DFT results

Ba4C4BrCl (space group C2) / PBEsol / alloy formation enthalpy from the C2/c parent compounds Ba2C2Br and Ba2C2Cl 1.963 meV/atom